r2SCAN with HSE06 band edges predicts that Cu on the Ga site (Cu(Ga)) in tetragonal Cu2GaAlSe4 [#121] (remark: further charges may be stable) has a number of unpaired electrons (q = 0) of 2, a number of unpaired electrons (q = -1) of 1 and a number of unpaired electrons (q = -2) of 0.00.

r2SCAN with HSE06 band edges predicts that N on the Al site (N(Al)) in orthorhombic In2AlN3 [#36] (remark: further charges may be stable) has a number of unpaired electrons (q = +2) of 0.00 and a number of unpaired electrons (q = +1) of 1.

r2SCAN+rVV10 with HSE06 band edges predicts that a Zn vacancy (V(Zn)) in monoclinic ordered Cd0.5Zn0.5Se [#8] (crystallographic site 2a located at 0.49, 0, 0.48) (remark: further charges may be stable) has a number of unpaired electrons (q = +2) of 0.00, a number of unpaired electrons (q = 0) of 0.00, a number of unpaired electrons (q = -1) of 1 and a number of unpaired electrons (q = -2) of 0.00.

r2SCAN+rVV10 with HSE06 band edges gives a Ga vacancy (V(Ga)) in monoclinic AgGaTeSe [#9] (remark: further charges may be stable) a number of unpaired electrons (q = +1) of 0.00, a number of unpaired electrons (q = -1) of 0.00, a number of unpaired electrons (q = -2) of 1 and a number of unpaired electrons (q = -3) of 0.00.

r2SCAN with HSE06 band edges gives C at an interstitial site (C(i)) in α-Al2O3 [#167] (remark: further charges may be stable) a number of unpaired electrons (q = +4) of 0.00, a number of unpaired electrons (q = +3) of 1, a number of unpaired electrons (q = +2) of 0.00, a number of unpaired electrons (q = 0) of 0.00, a number of unpaired electrons (q = -1) of 1 and a number of unpaired electrons (q = -2) of 0.00.

r2SCAN with HSE06 band edges predicts that a F vacancy (V(F)) in rhombohedral CaSnF6 [#148] has a number of unpaired electrons (q = +1) of 0.00, a number of unpaired electrons (q = 0) of 1 and a number of unpaired electrons (q = -1) of 0.00.

r2SCAN with HSE06 band edges predicts that Ta substituting for C (Ta(C)) in 4H-SiC (crystallographic site 2a located at 0, 0, 0.19) has a number of unpaired electrons (q = +2) of 1, a number of unpaired electrons (q = +1) of 0.00 and a number of unpaired electrons (q = 0) of 1.

r2SCAN+rVV10 with HSE06 band edges predicts that a native Te interstitial (Te(i)) in orthorhombic ordered Mg0.5Cd0.5Te [#26] (remark: further charges may be stable) has a number of unpaired electrons (q = +2) of 0.00, a number of unpaired electrons (q = +1) of 1, a number of unpaired electrons (q = 0) of 0.00 and a number of unpaired electrons (q = -2) of 0.00.

r2SCAN with HSE06 band edges gives an O vacancy (V(O)) in cubic La3YO6 [#206] (remark: further charges may be stable) a number of unpaired electrons (q = +2) of 0.00, a number of unpaired electrons (q = +1) of 1 and a number of unpaired electrons (q = 0) of 0.00.

r2SCAN with HSE06 band edges predicts that Ce substituting for Zn (Ce(Zn)) in cation-ordered wurtzite Zn3WN4 (crystallographic site 2a located at 0, 0.17, 0) has a number of unpaired electrons (q = +2) of 0.00, a number of unpaired electrons (q = +1) of 1, a number of unpaired electrons (q = 0) of 2 and a number of unpaired electrons (q = -1) of 3.

r2SCAN+rVV10 with HSE06 band edges predicts that a native Se interstitial (Se(i)) in monoclinic Zn3Te2Se [#9] has a number of unpaired electrons (q = +2) of 0.00, a number of unpaired electrons (q = +1) of 1, a number of unpaired electrons (q = 0) of 0.00, a number of unpaired electrons (q = -1) of 1 and a number of unpaired electrons (q = -2) of 0.00.

r2SCAN with HSE06 band edges gives an O vacancy (V(O)) in monoclinic MgP2O6 [#15] (Wyckoff site 8f, x = 0.03, y = 0.38, z = 0.4) (remark: further charges may be stable) a number of unpaired electrons (q = +2) of 0.00, a number of unpaired electrons (q = +1) of 1 and a number of unpaired electrons (q = 0) of 0.00.

r2SCAN with HSE06 band edges predicts that N substituting for O (N(O)) in delafossite CuGaO2 [#166] has a number of unpaired electrons (q = 0) of 1 and a number of unpaired electrons (q = -1) of 0.00.

r2SCAN with HSE06 band edges predicts that N substituting for O (N(O)) in kyanite-type Al2GeO5 (on the 2i (0.25, 0.51, 0.73) site) (remark: further charges may be stable) has a number of unpaired electrons (q = 0) of 1 and a number of unpaired electrons (q = -1) of 0.00.

r2SCAN with HSE06 band edges gives Hg on the Se site (Hg(Se)) in cubic HgRh2Se4 [#227] (remark: further charges may be stable) a number of unpaired electrons (q = +2) of 0.00 and a number of unpaired electrons (q = +1) of 1.

r2SCAN with HSE06 band edges predicts that Ga on C's site in Si2(CN2)N2 [Aea2] (remark: further charges may be stable) has a number of unpaired electrons (q = 0) of 1 and a number of unpaired electrons (q = -1) of 0.00.